When the band of the O-H stretch of OH bonded to Hf and Si (one mode per cell) at the reacting site after the step Hf-O-H* + Hf(NMe2)4 → Hf-O-Hf(NMe2)3* + HNMe2 (earlier: HfCl4 binds at O-H and loses Cl as HCl, then H2O replaces the grafted group's Cl with OH, releasing HCl (three times)) on α-cristobalite SiO2(101) with a single-silanol density of 4.9 nm⁻² (1.6 nm² cell) is calculated with r2SCAN+rVV10 (remark: the product may have lower forms), the mean bond distance of the stretching bonds is 0.975 angstrom and the interatomic force constant along the bond axis, from the Cartesian Hessian is 44.2 eV/Å².